Computed values

With GGA-PBEsol, we obtain for Ba2BiTaO6 (Pmm2) a length of lattice vector a of 4.050 angstrom, a lattice parameter b of 7.961 angstrom, a lattice constant c of 5.386 angstrom, a mass per unit volume of 7.273 g/cm3, an average distance from each atom to its closest neighbor of 2.124 angstrom and a minimum first-shell distance around Bi of 2.203 angstrom.

With BEEF-vdW, we obtain for BaBi₂Zn₂ (#164) (remark: doubtful: the cell is unstable against strain in DFT) an elastic constant C11 of 54.71 GPa, an elastic constant C12 of 17.76 GPa, an elastic constant C13 of 19.58 GPa, an elastic constant C33 of 49.95 GPa and an elastic constant C44 of -4.21 GPa.

With r²SCAN+D3(BJ), we obtain for CdGeTeO6 (P-31m) (-1.5% biaxial strain in the (0001) plane, other dimensions held) a D(E) averaged from about 0.4 eV below to about 0.4 eV above EF of 0.520 states/eV per atom, a strain-induced change in total energy of 7.431 meV per atom and a mean in-plane stress σ∥ (positive = tensile) of -6.236 GPa.

Calculations on N₃Ti₂Y (#139) (biaxially strained by -1% in the (001) plane) with LDA (remark: doubtful: the average over energy may be far from the value at the Fermi level itself, and can even change the other way) yield a D(E) averaged from about 0.2 eV below to about 0.2 eV above EF of 0.408 states/eV per atom.

With r²SCAN, we obtain for Ga₂Se₂Te (#1) a maximum first-shell bond length around selenium of 2.484 angstrom.

Calculations on Pd5AuSn3 (P63/mcm) (at 5 GPa) with HSE yield a calculated E_gap of 0.00 eV.

With rVV10, we obtain for Xe (Fm-3m) a volume per atom of 55.0 Å³/atom.

With r²SCAN, we obtain for Ru2CuNiAl4 (P4mm) a D(E) averaged from about 0.2 eV below to about 0.2 eV above EF of 0.482 states/eV per atom, a shear modulus (VRH average) of 76.24 GPa, a Young's modulus (Voigt–Reuss–Hill average) of 200.5 GPa, an elastic constant C11 of 265.9 GPa, an elastic constant C12 of 107.6 GPa and an elastic constant C13 of 166.3 GPa.

With DD-r²SCANH, we obtain for Br₄Fr₃K (#65) (+3% uniaxial deformation along [010]) a calculated min. direct gap of 6.707 eV.

With r²SCAN, we obtain for Ge₂Se₃Sn₄Te₃ (#10) (biaxially strained by +0.5% in the (001) plane) a strain-induced change in total energy of 0.269 meV per atom and a mean in-plane stress σ∥ (positive = tensile) of 0.387 GPa.

With r²SCAN, we obtain for CuMnO₃SeSr₂ (#129) a mass per unit volume of 5.665 g/cm3, an average distance from each atom to its closest neighbor of 2.228 angstrom, a length of lattice vector a of 3.894 angstrom, a lattice constant c of 16.27 angstrom and a Mn-site bond length averaged over the 5 nearest neighbours of 1.968 angstrom.

Calculations on CrN₆NbW₄ (#187) (AFM, alternating (0001) planes) with GGA-PBEsol yield a magnetic moment of 0.00 μB/atom.

With SevenNet-l3i5 (machine-learned potential), we obtain for Al₆Cu₄IrNi (#99) (remark: without LO-TO splitting) a maximum zone-center phonon frequency (no LO-TO splitting) of 395 cm-1.

Calculations on In₄V₅ (#139) with r²SCAN yield a mass per unit volume of 7.763 g/cm3, an average distance from each atom to its closest neighbor of 2.743 angstrom, a length of lattice vector a of 9.124 angstrom, a lattice constant c of 3.669 angstrom and an In-site bond length averaged over the 14 nearest neighbours of 3.052 angstrom.

Calculations on Hf4TiSe8Te2 (P3m1) with vdW-DF-C09 (remark: doubtful: it includes the strain energy of another functional's geometry) yield a heat of formation of -1.23 eV atom⁻¹.

With rVV10, we obtain for BrCa₂NiO₃ (#129) (remark: without LO-TO splitting) a maximum zone-center phonon frequency (no LO-TO splitting) of 589 cm-1.